Simulation summary

cadmium uranate in Cmmm by r2SCAN+rVV10 → computed band gap 2.20 eV
LaAc2O3Br3 in C2/m by DFT-r2SCAN → computed band gap 4.57 eV
CsPt in R-3m by optB86b-vdW → computed band gap 0.00 eV
α-zinc borate phosphate by DFT-HSE06 → computed band gap 5.30 eV
FeO2 in P42/mnm by DFT-HSE06 → computed band gap 2.31 eV
AcCaCl6Na in P3 by DFT-HSE06 → computed band gap 6.49 eV
L12 Ir3Ta by DFT-PBE → computed band gap 0.00 eV
LiCu2VSe4 in P-42m by DD-r2SCANH with spin-orbit coupling → computed band gap 1.87 eV
Hg2SiO4 in Fddd by DFT-HSE06 → computed band gap 2.91 eV
AsNdNiRuSb in P4/nmm by DFT-r2SCAN (remark: 4f levels left out) → computed band gap 0.00 eV
Au2K2Te4Zr in C222 by DFT-HSE06 → computed band gap 1.67 eV
MnNO7Sr in R3m by DFT-HSE06 → computed band gap 3.22 eV
S4SrY2 in Fd-3m by DFT-HSE06 → computed band gap 3.53 eV [measured: S4SrY2 (orthorhombic, Pnma): band gap = 3.1 eV]
BRh3Zr in Pm-3m by r2SCAN+rVV10 → computed band gap 0.00 eV
AgTaO3 in R-3c by DFT-HSE06 → computed band gap 3.41 eV
AlInO3 in P63/mmc by r2SCAN+rVV10 → computed band gap 3.04 eV